barium titanate(001) slab [No. 12], slab thickness = 12.1 Å by r2SCAN+D3(BJ)-ATM → electron affinity χ 2.53 eV; vs measured: BaTiO3 (P4mm): electron affinity = 3.82 eV
Sr2SiF8 [C2/m], (001) surface, 13.1 Å film by PBEsol → electron affinity χ 0.65 eV
CdSn7O8 [No. 25], freestanding sheet, 1-layer slab by LDA (remark: doubtful) → electron affinity χ 3.45 eV
BaCF(010) slab [No. 12], slab thickness = 6.5 Å by HISS → electron affinity χ 0.72 eV
KLiZnTe2(100) slab [No. 12], slab thickness = 18.0 Å by SCAN+rVV10 → electron affinity χ 2.42 eV
WTiO4(001) slab [No. 4], slab thickness = 10.1 Å by WC → electron affinity χ 5.66 eV
ordered Si0.5Sn0.5(10-10) slab [No. 164], film thickness: 14.7 Å, termination: H by PBEsol → electron affinity χ 3.84 eV
ordered AlP0.4Sb0.6(100) slab [No. 119], slab thickness = 4.2 Å by PBEsol → electron affinity χ 3.95 eV
CaMnCl6, v(Cl)^0 defect in a sheet, 32 atoms per supercell by r²SCAN → electron affinity χ 6.44 eV
MgBrAt [C2/m], sheet, 2 layers by r2SCAN+D3(BJ) → electron affinity χ 2.49 eV
CsK2Br3(010) slab [No. 71], slab thickness = 3.4 Å by HISS → electron affinity χ 1.21 eV
BaRhO6I(11-20) slab [No. 149], slab thickness = 5.2 Å by PBEsol → electron affinity χ 4.60 eV
Cd2HgS3(11-20) slab [No. 156], slab thickness = 6.2 Å by PBEsol → electron affinity χ 4.33 eV
GaMoO4F(100) slab [No. 129], slab thickness = 13.6 Å by LDA → electron affinity χ 5.36 eV
WSSe [No. 6], freestanding sheet, 1-layer slab by rVV10 → electron affinity χ 3.90 eV
wolframite-type magnesium tungstate(001) slab, slab thickness = 9.9 Å by PBEsol → electron affinity χ 4.02 eV